Calculated properties

Calculations on a Si dangling bond (backed by three O) with added OH near the interface of nitrided SiO2 on Si(001) (z = 5.9 Å into amorphous SiO2, with z = 0 at interface 1) with HSE06 hybrid DFT (remark: one site in one model; the site was built around H, so may be tight; a lower structure may be missing; not checked against measurements) yield a passivation reaction energy (negative if exothermic) exchanging atoms with O2 molecules and H2 molecules (Fermi level at mid-gap of Si) of -5.15 eV and a passivation reaction energy (negative if exothermic) from H2O, releasing 1/2 H2 (Fermi level at mid-gap of Si) of -2.53 eV.